Computed values

* InGaZnO₄ quenched into the amorphous state at 3 K ps⁻¹, Ga atom (neighbours O at 1.80, 1.83, 1.83 and 1.89 Å; nearest metal Zn at 2.90 Å; 4.4 Å from the defect) at an O vacancy holding two H (charge +1; as H2; the missing O was bonded to 1 In, 1 Ga and 1 Zn; nearest metals In at 2.1 Å, Zn at 2.4 Å, Zn at 2.9 Å, Ga at 3.0 Å and Ga at 3.2 Å): r²SCAN (remark: a learned potential made the glass; it may ionize in a larger cell; this form is never the stable one in HSE06) s-orbital spin population in the atom's PAW sphere 0.006 electrons, p-projected spin density integrated over the atomic PAW sphere 0.006 electrons, net spin of d character in the atom's projector augmented-wave sphere 0.001 electrons